Computed values

crystal	space group	case	functional	remark	surface energy [J/m2]
PtNiCu6	C2/m	(010) surface, 5.5 Å film	EAM (force field)	-	1.85
AlY₃Se₂	Immm, No. 71	(001) slab, 12.7-Å-thick slab	HSE06	doubtful: it includes the strain energy of another functional's geometry	1.00
ilmenite-type TiMgO₃	-	(101̄1) slab, 4.2-Å-thick slab	PBEsol	-	1.18
Rh₃MnSc₂	Cmmm, No. 65	(100) slab, 4.4-Å-thick slab	HSEsol	doubtful: it includes the strain energy of another functional's geometry	1.94
AgBaSi	P6₃/mmc, No. 194	(112̄0) slab, 10.9-Å-thick slab	r2SCAN+SOC	-	0.79
BiCuO₂	C2/m, No. 12	(010) slab, 9.0-Å-thick slab	HSE06	-	0.36
V2Fe3Al	P4/mmm	(110) surface, 8.0 Å film	PET-OMat-S (machine-learned potential)	-	2.40
V4N2PAs	P-6m2	(11-20) surface, 4.5 Å film	optB88-vdW	doubtful: it includes the strain energy of another functional's geometry	1.79
GaAuBa	P2₁3, No. 198	(001) slab, 6.9-Å-thick slab	r2SCAN+SOC	doubtful: it includes the strain energy of another functional's geometry	0.76
PdRb₂O₂	Cmc2₁, No. 36	(010) slab, 16.8-Å-thick slab	WC	doubtful: it includes the strain energy of another functional's geometry	0.65
IrBaP	Cmce, No. 64	(010) slab, 7.7-Å-thick slab	PBEsol	-	1.44
Pd3AuZn	C2/c	(001) surface, 4.5 Å film	r2SCAN	-	1.28
SrLaCuSe3	P21/m	(010) surface, 10.3 Å film	SG4	doubtful: it includes the strain energy of another functional's geometry	0.72
Nb₂MgS₄	Pnnm, No. 58	(100) slab, 8.6-Å-thick slab	PBEsol	-	1.63
Ni₂YLa₂B₂N₃	I4/mmm, No. 139	(100) slab, 7.3-Å-thick slab	HISS	doubtful: it includes the strain energy of another functional's geometry	1.57
ordered NiGe₀.₅Si₀.₅	P2₁/m, No. 11	(001) slab, 5.7-Å-thick slab	r2SCAN	-	1.50